Computed values

decomposition of surface-bound CH3CHI to surface-bound CH2CHI and hydrogen adatom on Ru(0001) | rev-vdW-DF2 (remark: this method missed its lab check; a reactant or product has no intact minimum; further bonds break past the saddle) | forward activation barrier from the adsorbed reactant 0.02 eV